Computed values

Crystal & Case & Functional & Remark & Result \\
\hline
La atom dissolved interstitially in amorphous W₂N & starting positions at the largest voids, after relaxation, mean over sites & RPBE on r²SCAN geometries & the same calculation in r2SCAN missed its lab check; a learned potential made the glass; other atoms move most in some hops; single hops understate the barrier to diffusion & barrier of the easiest single hop 3.15 eV; solution energy at the easiest hop's saddle (against bulk La) 2.05 eV \\
Rh atom dissolved interstitially in amorphous Ru₃₇Ta₃₇N₂₆ & starting positions at the largest voids, after relaxation, mean over sites & RPBE on r²SCAN geometries & the same calculation in r2SCAN missed its lab check; a learned potential made the glass; some hops end in hardly any well; single hops understate the barrier to diffusion & barrier of the easiest single hop 1.32 eV; solution energy at the easiest hop's saddle (against bulk Rh) 2.02 eV \\
Mo atom dissolved interstitially in amorphous Ta₂N & starting positions at the largest voids, after relaxation, mean over sites & RPBE on r²SCAN geometries & the same calculation in r2SCAN missed its lab check; a learned potential made the glass; other atoms move most in some hops; some hops don't start from their lowest state; single hops understate the barrier to diffusion & barrier of the easiest single hop 1.39 eV; solution energy at the easiest hop's saddle (against bulk Mo) 2.01 eV \\
Pd atom dissolved interstitially in amorphous Ta₃₆Si₁₄N₅₀ & starting positions at the largest voids, after relaxation, mean over sites & PBEsol on r²SCAN geometries & the same calculation in r2SCAN missed its lab check; a learned potential made the glass; the glass settled further at some sites; single hops understate the barrier to diffusion & barrier of the easiest single hop 1.19 eV; solution energy at the easiest hop's saddle (against bulk Pd) 1.41 eV \\
Ag atom dissolved interstitially in amorphous Ta₅₀C₂₅N₂₅ & starting positions at the largest voids, after relaxation, mean over sites & RPBE on r²SCAN geometries & the same calculation in r2SCAN missed its lab check; a learned potential made the glass; the glass settled further at some sites; single hops understate the barrier to diffusion & barrier of the easiest single hop 1.67 eV; solution energy at the easiest hop's saddle (against bulk Ag) 3.64 eV \\
Li atom dissolved interstitially in amorphous Ta₅₀Si₂₀N₃₀ & starting positions at the largest voids, after relaxation, mean over sites & r²SCAN & this method missed its lab check; a learned potential made the glass; single hops understate the barrier to diffusion & barrier of the easiest single hop 1.09 eV; solution energy at the easiest hop's saddle (against bulk Li) 1.05 eV \\
an extra W atom in amorphous Ti42C17N41 & relaxed from the largest voids, mean over sites & RPBE on r²SCAN geometries & the same calculation in r2SCAN missed its lab check; a learned potential made the glass; the glass settled further at some sites; single hops understate the barrier to diffusion & barrier of the easiest single hop 1.21 eV; solution energy at the easiest hop's saddle (against bulk W) 2.34 eV \\
Au atom dissolved interstitially in amorphous Ta₅₀N₃₂O₁₈ & starting positions at the largest voids, after relaxation, mean over sites & RPBE on r²SCAN geometries & the same calculation in r2SCAN missed its lab check; a learned potential made the glass; single hops understate the barrier to diffusion & barrier of the easiest single hop 2.47 eV; solution energy at the easiest hop's saddle (against bulk Au) 3.66 eV \\